Simulation summary

## Al<sub>2</sub>CuNi<sub>3</sub> [Cmmm]
EAM (force field) results
remark: doubtful: it relaxed to a cell whose proportions differ from the given one's by over 8%
lowest optical phonon at the zone centre (negative if imaginary): 131.6 cm⁻¹

## Ba<sub>3</sub>MnO<sub>6</sub>Sb<sub>2</sub> [P-3m1]
r²SCAN results
remark: without LO-TO splitting
highest zone-center phonon frequency: 568 cm⁻¹